Calculated properties

We ran LDA on monoclinic Br4 Cl4 Ta1 Y1 (space group P2) and found that its ΔH_mix relative to YTaCl8 (P2) and YTaBr8 (P2) is -0.814 meV atom⁻¹ and its directional harmonic mean hole mass ⟨1/mh*⟩⁻¹ is 1.447 m_0.